Simulation summary

- InB5P6 (P-62m), at 2 GPa: HSE06@PBE (remark: doubtful: the step to a band edge, which was taken from another method's bands, may not hold here) computed band gap Eg 0.52 eV
- Ge4S5Se3 (P3m1), sheared by +1.2% between the [1-100] and [0001] axes: PBE+D3(BJ) computed band gap Eg 0.00 eV
- ZrPtS4 (P2/m), +2% uniaxial strain along [001]: LDA computed band gap Eg 0.48 eV
- GaInPAs (Pmm2), uniaxial [010] strain of +2.4%: PBE computed band gap Eg 0.00 eV
- Fe6TeSe5 (R32): r2SCAN computed band gap Eg 0.61 eV
- Ti3HfSi4 (P2_1/m), uniaxial [100] strain of -0.75%: r2SCAN computed band gap Eg 0.00 eV
- gamma-germanium telluride (Pnma): rev-vdW-DF2 computed band gap Eg 0.42 eV [measured: GeTe (R3m): optical gap = 0.5 eV]
- eta carbide (Fe2C): WC computed band gap Eg 0.00 eV